First-principles data

Crystal	System	Functional	Remark	Result
(101) surface of α-cristobalite SiO$_2$ with 4.9 Q³ silanols/nm²	band of the bend of CH bonded to two C and Hf (mixed with the rock of CH3 bonded to N; the 2nd highest in wavenumber of 5 such; 2 modes per cell) at the reacting site before the step O-Hf(C5H5)(NMe2)2* → O-HfH(C5H5)(NMe2)* + MeN=CH2 (earlier: HfCp(NMe2)3 binds at O-H and loses NMe2 as HNMe2), cell covering 1.6 square nanometres	DFT-PBEsol	not checked against measurements; rough, from few k-points	in-plane IR intensity per cell (x + y) 11 km/mol
clean Si(111)-2×2 with adatoms	band of the twist of SiH2 bonded to two Si (mixed with the rock of SiH3 bonded to Si; one mode per cell) at the reacting site after the step Si2H6(g) → Si2H5* + H* (at an adatom and the nearest rest atom (bare Si and bare Si)), cell covering 1.5 square nanometres	r2SCAN+rVV10	not checked against measurements; this method's intensities are noisy on Si and Ge, and weak ones by twofold or more; the product may have lower forms	IR intensity per cell with the field normal to the surface 4.4 km/mol